First-principles data

Formula; Theory; Result
oxygen on a monolayer of Os on Ag on Au(111) at +1.5% strain; r²SCAN (VASP, free layers: 2, k points: 12, layers: 4); "O adsorption energy at 1/4 ML -4.54 eV; O adsorption energy from 1/4 to 1/2 ML -3.66 eV; O adsorption energy from 1/2 to 1 ML -2.09 eV; upright O vibration at 1/4 ML 338 cm⁻¹"
O/Al/Re/Al(111); HSE06 (our DFT code, free layers: 2, k points: 12, layers: 4); "O adsorption energy at 1/4 ML -4.24 eV; O adsorption energy from 1/4 to 1/2 ML -4.19 eV; O adsorption energy from 1/2 to 1 ML -5.27 eV"
oxygen on a monolayer of Pb on Pb on Ca(111); PET-MAD (a learned potential); "O adsorption energy at 1/4 ML -2.87 eV; O adsorption energy from 1/4 to 1/2 ML -2.48 eV; O adsorption energy from 1/2 to 1 ML -2.07 eV; upright O vibration at 1/4 ML 225 cm⁻¹"
O adlayer on a monolayer Pd film on Pt(111) under an imposed strain of +2%; the mean of r²SCAN and BEEF-vdW; "O adsorption energy at 1/4 ML -1.35 eV; change in work function at 1/4 ML 0.61 eV; energy of swapping the top two layers under oxygen 0.022 eV/atom"
O/Au(111) at -2% strain; PET-MAD (a learned potential); "O adsorption energy at 1/4 ML -0.535 eV; O adsorption energy from 1/4 to 1/2 ML -0.105 eV; O adsorption energy from 1/2 to 1 ML 1.66 eV; upright O vibration at 1/4 ML 387 cm⁻¹"
O adlayer on a monolayer V film on Ni(111) under an imposed strain of +4%; PET-MAD (a learned potential); "O adsorption energy at 1/4 ML -5.79 eV; O adsorption energy from 1/4 to 1/2 ML -5.39 eV; O adsorption energy from 1/2 to 1 ML -4.34 eV; upright O vibration at 1/4 ML 568 cm⁻¹"
O/Al(111) at -2% strain; PET-MAD (a learned potential); "O adsorption energy at 1/4 ML -5.40 eV; O adsorption energy from 1/4 to 1/2 ML -5.55 eV; O adsorption energy from 1/2 to 1 ML -5.87 eV; upright O vibration at 1/4 ML 417 cm⁻¹"
oxygen on Rh(111); HSE06 (VASP); "O adsorption energy at 1/4 ML -1.64 eV; O adsorption energy from 1/4 to 1/2 ML -1.43 eV; change in work function at 1/4 ML 1.08 eV"